First-principles data

Formula; Space group; Method; d_min(H-H) [Å]; Nearest H–Zr separation [Å]; d_min(Zr-Zr) [Å]
γ-ZrH; P4₂/mmc, No. 131; rev-vdW-DF2; 2.500; 2.038; 3.219